With r²SCAN, we obtain for a (100) slab of diruthenium phosphide [Pnma, no. 62] a surface energy per unit area of 2.17 J/m2.

With r²SCAN+rVV10, we obtain for a (100) slab of Ga2GeI8 [C2/m, no. 12] a surface energy per unit area of 0.14 J/m2.

Calculations on a (110) slab of orthorhombic antiperovskite Sr3SiO with r²SCAN+rVV10 yield a surface energy per unit area of 0.95 J/m2.

With r²SCAN+rVV10, we obtain for a (102) slab of ditellurium pentoxide [P21, no. 4] a surface energy per unit area of 0.92 J/m2.

With r²SCAN, we obtain for a (0001) slab of Fe3Co4Ge2 [P-3m1, no. 164] a surface energy per unit area of 2.12 J/m2.

With GGA-PBEsol, we obtain for a (111) slab of Zr6Rh7Ga16 [Fm-3m, no. 225] a surface energy per unit area of 1.68 J/m2.

Calculations on a (100) slab of SrSc2Pt3 [Pnma, no. 62] with r²SCAN yield a surface energy per unit area of 1.04 J/m2.

With r²SCAN+rVV10, we obtain for a (001) slab of HgCd3Te4 [I-42m, no. 121] a surface energy per unit area of 0.44 J/m2.

With r²SCAN, we obtain for a (213) slab of AgCd2GaO4 [I-42m, no. 121] a surface energy per unit area of 1.02 J/m2.

Calculations on a (021) slab of V20Si4C7P [Cmm2, no. 35] with r²SCAN yield a surface energy per unit area of 2.81 J/m2.

With r²SCAN, we obtain for the (3-21) surface of LiSr3Zr4(AsO4)8 [P1] (remark: perhaps lowered by a distortion) a surface energy per unit area of 0.60 J/m2.

Calculations on a (3-1-21) slab of Ce3Rh4 [R-3, no. 148] with r²SCAN yield a surface energy per unit area of 1.23 J/m2.

Calculations on the (001) surface of Y3Mg2Pd3 [Cmcm] with r²SCAN yield a surface energy per unit area of 1.09 J/m2.

Calculations on a (01-11) slab of Ir3Si2 [P-3m1, no. 164] with LDA yield a surface energy per unit area of 2.43 J/m2.

With r²SCAN+rVV10, we obtain for a (001) slab of La2Zn5Al [Amm2, no. 38] a surface energy per unit area of 1.23 J/m2.

Calculations on a (221) slab of La6Zn2O10(O2) [Cm, no. 8] with r²SCAN yield a surface energy per unit area of 0.79 J/m2.

Calculations on a (001) slab of Y3Mg2Os [Cmmm, no. 65] with r²SCAN yield a surface energy per unit area of 0.85 J/m2.

With r²SCAN+rVV10, we obtain for a (010) slab of Hf3Se [Cmcm, no. 63] a surface energy per unit area of 1.63 J/m2.

With r²SCAN+rVV10, we obtain for a (110) slab of NaLi2Bi [Fm-3m, no. 225] a surface energy per unit area of 0.57 J/m2.

Calculations on a (100) slab of Zr2Zn2In [P4/mbm, no. 127] with r²SCAN yield a surface energy per unit area of 1.79 J/m2.

Calculations on a (112) slab of VBO4 [I-4, no. 82] with r²SCAN yield a surface energy per unit area of 0.32 J/m2.

With r²SCAN, we obtain for a (210) slab of LuCuO3 [Pnma, no. 62] (remark: may be polar) a surface energy per unit area of 1.35 J/m2.

With r²SCAN, we obtain for a (211) slab of plutonium monosilicide [Pnma, no. 62] a surface energy per unit area of 1.19 J/m2.

With r²SCAN, we obtain for the (110) surface of fcc La [Fm-3m] (another cut) a surface energy per unit area of 0.81 J/m2.